Calculated properties

* B1-phase ZnO with Na occupying 16.7% and Ga occupying 16.7% of cation sites, stress-free, one quasi-random Zn32Na8Ga8O48 cell: r²SCAN+rVV10 (remark: not checked against measurements) unit-cell parameter a 4.273 Å
* B-niobium pentoxide [C2/c], Au in an interstitial position: r²SCAN with HSE06 band edges (remark: a lower state may be missing; such peaks were too low in GaN) PL band maximum ħω_max for radiative capture of a VBM hole in charge state +2 1.00 eV